Computed values

## orthorhombic copper(II) telluride
PBEsol + spin-orbit coupling results
critical temperature for superconductivity with Coulomb parameter μ* = 0.10: 1.0 K
critical temperature for superconductivity with Coulomb parameter μ* = 0.16: 0.36 K

## Rh2WO6 (P42/mnm), holes
r²SCAN + spin-orbit coupling results
remark: The undoped crystal's own electrons and holes change the coefficient by 10 μV/K or more up to 10²⁰ per cm³ at 300 K, up to 10²¹ at 600 K and up to 10²¹ at 900 K, and the second set's often at heavier doping and lower temperature too. Those values, of which some even have their sign reversed, hang on the gap, and on giving electrons and holes the same relaxation time. r2SCAN usually makes a gap too narrow. HSE06 gives these bands a gap of 1.21 eV
Seebeck coefficient S at T = 600 K and doping concentration 1e+18 cm⁻³: -38 μV K⁻¹
Seebeck coefficient S at T = 600 K and doping concentration 1e+19 cm⁻³: -33 μV K⁻¹
Seebeck coefficient S at T = 600 K and doping concentration 1e+20 cm⁻³: 18 μV K⁻¹
Seebeck coefficient S at T = 600 K and doping concentration 1e+21 cm⁻³: 168 μV K⁻¹